tetragonal Li<sub>2</sub>CdSiS<sub>4</sub> [#121] / DFT-PBEsol / heat of formation -0.99 eV atom⁻¹
trigonal Sc<sub>6</sub>O<sub>6</sub>SeS<sub>2</sub> [#162] / LAK (remark: doubtful: it includes the strain energy of another functional's geometry) / heat of formation -3.29 eV atom⁻¹
hexagonal La<sub>3</sub>CuPbSe<sub>7</sub> [#173] / DFT (r2SCAN) / heat of formation -1.58 eV atom⁻¹
PdSiS [Pca21] / DFT (r2SCAN) / heat of formation -0.58 eV atom⁻¹
trigonal V<sub>2</sub>IrNi<sub>2</sub>Si<sub>4</sub> [#156] / DFT (LDA) / heat of formation -0.27 eV atom⁻¹
Hf3SnC2 [P63/mmc] / PET-MAD-S 1.6 (machine-learned potential) / heat of formation -0.98 eV atom⁻¹
triclinic C<sub>6</sub>Cl<sub>8</sub>O<sub>4</sub> [#2] / SevenNet-0+D3(BJ) (machine-learned potential) (remark: doubtful: it relaxed to a cell whose proportions differ from the given one's by over 8%) / heat of formation -0.51 eV atom⁻¹
MgZn3S3Te [R3m] / DFT (LDA) (remark: doubtful: it includes the strain energy of another functional's geometry) / heat of formation -0.76 eV atom⁻¹
tetragonal SrCu<sub>2</sub>Se<sub>4</sub> [#88] / optPBE-vdW / heat of formation -0.61 eV atom⁻¹
trigonal GaGeSb [#164] / rev-vdW-DF2 (remark: doubtful: it includes the strain energy of another functional's geometry) / heat of formation -0.02 eV atom⁻¹
cubic Li<sub>2</sub>PtBr<sub>6</sub> [#225] / SevenNet-0+D3(BJ) (machine-learned potential) / heat of formation -0.89 eV atom⁻¹
rhombohedral Y<sub>2</sub>ScTiO<sub>6</sub> [#148] / SevenNet-l3i5+D3(BJ) (machine-learned potential) / heat of formation -3.37 eV atom⁻¹
Hf2GeSi2 [P4/mbm] / PET-OMat-S (machine-learned potential) / heat of formation -0.36 eV atom⁻¹
trigonal WPt<sub>4</sub>SSe<sub>9</sub> [#156] / rev-vdW-DF2 / heat of formation -0.34 eV atom⁻¹
monoclinic In<sub>5</sub>BiTe<sub>9</sub> [#8] / MS-PBEl (remark: doubtful: it includes the strain energy of another functional's geometry) / heat of formation -0.24 eV atom⁻¹
trigonal Hf<sub>4</sub>SnSe<sub>8</sub>Te<sub>2</sub> [#156] / hybrid DFT (HSE06) (remark: doubtful: it includes the strain energy of another functional's geometry) / heat of formation -1.19 eV atom⁻¹
monoclinic CoPtNi<sub>2</sub>Si<sub>4</sub> [#6] / MS2 (remark: doubtful: it includes the strain energy of another functional's geometry) / heat of formation -0.44 eV atom⁻¹
Y2Co5As2 [P4/mmm] / DFT (r2SCAN) (remark: doubtful) / heat of formation -0.27 eV atom⁻¹
V2GaB [P63/mmc] / DFT-PBEsol / heat of formation -0.40 eV atom⁻¹
monoclinic Na<sub>2</sub>AlFeO<sub>4</sub> [#10] / DFT (r2SCAN) / heat of formation -2.29 eV atom⁻¹
trigonal Mg<sub>6</sub>Ir<sub>2</sub>Ag [#164] / DFT (r2SCAN) / heat of formation -0.27 eV atom⁻¹
cubic Ta<sub>6</sub>PtAl [#200] / DFT (LDA) (remark: doubtful: it includes the strain energy of another functional's geometry) / heat of formation -0.26 eV atom⁻¹
rhombohedral PtNi<sub>3</sub>S<sub>6</sub> [#148], R-3 ordering, 50% unlike pairs / r²SCAN+rVV10 / heat of formation -0.45 eV atom⁻¹
triclinic GaSeO [#1] / rev-vdW-DF2 / heat of formation -1.09 eV atom⁻¹